First-principles data

compound	symmetry	system	theory	K0 [GPa]	observed
Ti3W3Al2C4	P3m1	-	PET-OMat-S (machine-learned potential)	187	-
Hf₂Zr₂TiO₁₀	R-3m	-	SevenNet-l3i5 (machine-learned potential)	241	-
YPdBi	F-43m	on the lattice of YNiBi	PBEsol	144	-
Sc₂In₃YN₆	Cm	-	PET-OMat-S (machine-learned potential)	161	-
Sn₃N₄	I-43d	-	r2SCAN	92	Sn3N4 (γ, spinel, Fd-3m): bulk modulus = 149 GPa (equation of state)
MgSnN2	P3m1	-	MACE-MPA-0 (machine-learned potential)	116	-
S	P3₂21	-	PBE	6	S (orthorhombic, Fddd): bulk modulus = 7.7 GPa
Ag₂InAl₃	Fmm2	-	MACE-MPA-0 (machine-learned potential)	66	-